Computed values

monoclinic CaCl2SSr in #10 was studied in LDA (VWN) (remark: doubtful: it includes the strain energy of another functional's geometry), where its enthalpy of mixing ΔH_mix from the R-3m end members Ca2SCl2 and Sr2SCl2 equals 7.521 meV/atom. monoclinic ordered Sr0.5Ca1.5SCl2 in #6 was studied in LDA (VWN) (remark: doubtful: it includes the strain energy of another functional's geometry), where its enthalpy of mixing ΔH_mix from the R-3m end members Ca2SCl2 and Sr2SCl2 equals 6.576 meV/atom.